Simulation summary

ruthenium cluster (n = 5) on a bare monoclinic-phase HfO$_2$(-111) substrate (no reaction with the surface) was studied in rev-vdW-DF2 (remark: the same calculation in r2SCAN+rVV10 missed its lab check), where its energy of the heaped or upright form less the flat-lying form equals -1.15 eV.
Within HISS + transition-state theory with r2SCAN prefactors, V_O in amorphous Ga-Zn-O (Ga:Zn = 1:5 at. ratio) (model 6 (150 atoms/cell)) (remark: a learned potential made the glass; not checked against measurements; corrected for the glass's own relaxation) is found to have a log10 of the defect's diffusivity in cm²/s (at 100 °C, Fermi level at the conduction band minimum, with trapping at charge 0) of -25.1, a log10 of the defect's diffusivity in cm²/s (at 200 °C, Fermi level at the conduction band minimum, with trapping at charge 0) of -19.8, a log10 of the defect's diffusivity in cm²/s (at 300 °C, Fermi level at the conduction band minimum, with trapping at charge 0) of -16.3 and a log10 of the defect's diffusivity in cm²/s (at 400 °C, Fermi level at the conduction band minimum, with trapping at charge 0) of -13.8.
The reaction Ru(tmm)(CO)3 → Ru(tmm)(CO)2* + CO (Ru(tmm)(CO)3 = tricarbonyl(trimethylenemethane)ruthenium) at a full inhibitor layer of butyltrihydroxysilane (bound by Si(nBu)(OH)3 → SiC4H11O3* + H*; 2.8 per nm²) on methyl-terminated amorphous SiO$_2$ with residual OH (2.8 Si-CH$_3$ and 1.4 OH per nm²), a model of SiOCH (simulation cell cross-section 1.45 nm²) was studied in optB88-vdW//r2SCAN+rVV10 (remark: not checked against measurements; a surface atom is drawn up, over an unknown barrier; one patch of a glass that a learned potential made; the slab may have a lower form), where its reaction energy (from the separated reactants to the adsorbed products) equals 1.04 eV and its reaction energy (from the separated reactants to the separated products) equals 1.05 eV.
Within LC-ωPBE-D3(BJ)/SMD//B3LYP-D4, the aqueous-phase H$_2$O$_2$ oxidation of the Si(OH)$_3$-SiH$_3$ cluster model of Si at its Si-Si bond (stepwise oxidation, etchant concentration 1 mol/L, no extra explicit H2O) (remark: this method missed its lab check; the change with temperature is unreliable) is found to have a log10 of the Eyring rate per bond in s⁻¹ (80 °C, 1 mol/L of etchant) of -7.1.
Within r2SCAN+rVV10, bare NiAl(110) following oxygen adsorption, 26.0 × 10¹⁴ cm⁻² O added (0.92 nm^2 surface supercell) (remark: a rebuilt layer, which a real surface needn't reach) is found to have a mean Bader charge before the modification (surface Al bonded to 4 O of the added atoms) of 1.51 e and a mean Bader charge after the modification (surface Al bonded to 4 O of the added atoms) of 2.57 e.
Within RPBE, Ti solute atom at a CSL interface of Mo(110) and Ru(0001) (solute coverage 1 atom per 1.05 nm², 15:16 coincidence cell, 24.7° rotation, Ru strained 3% and 0.9%) (remark: not checked against measurements; an idealized interface, with no sites tried inside the Ru) is found to have a segregation energy from a substitutional site in bulk Mo (negative if bound) (most stable site) of -0.07 eV.
Within r2SCAN+rVV10, monoclinic Hf$_{0.5}$Zr$_{0.5}$O$_2$, space group P21/c, doped with magnesium (3.12% of cation sites) and containing 1.56% compensating oxygen vacancies (epitaxially strained to the (001) plane of the polar phase at 0% biaxial strain, in its own lowest-energy orientation, single Zr$_{16}$Hf$_{15}$MgO$_{63}$ SQS) (remark: not checked against measurements) is found to have an energy relative to the polar Pca21 film of -32.4 meV per formula unit.
Within B2GP-PLYP-D3(BJ)//ωB97X-D3(BJ), the gas-phase dissociative electron attachment e⁻ + SiF4(NMe3) → SiF3(NMe3)⁻ (as loosely held pieces) + F (remark: not checked against measurements) is found to have a thermochemical threshold energy at 0 K of 4.91 eV.
Within HSE06 on r2SCAN geometries, a Ga atom (bonded to 4 O; 2.94 Å from the defect) at interstitial H (charge -1; as a hydroxyl; nearest metals Ga at 2.4 Å, Ga at 2.5 Å, Ga at 2.5 Å, Ga at 2.6 Å and Ga at 2.9 Å) in glassy Ga$_2$O$_3$ (remark: such values missed their lab check; a learned potential made the glass; metals trap two of the electrons, and in HSE06 such forms are almost never as stable as charge +1) is found to have a quadrupole coupling C_Q of ⁷¹Ga of -15.4 MHz.
The carbon-arsenic pair ($\mathrm{C_{i}}$–$\mathrm{As_{Si}}$) in diamond cubic Si (charge +1, C1 symmetry, local vibrational mode: the 2nd highest of 2, mainly a stretch of Si-C) was studied in HSE06 at r2SCAN's lattice, where its harmonic wavenumber (64-site cell, one k-point) equals 935 cm-1.
Within r2SCAN+rVV10, monolayer WSe$_2$ with an adsorbed Ta_6 cluster (no reaction with the surface) (remark: this method missed its lab check) is found to have an energy of the heaped or upright form less the flat-lying form of -3.93 eV.
Within RPBE//PBE0-D3(BJ), the gas-phase reaction Al(CH3CH(CH2)CH3)3 → Al(CH3CH(CH2)CH3)2 + CH3CH(CH2)CH3 (remark: not checked against measurements) is found to have a reaction enthalpy at 298 K of 267.2 kJ/mol.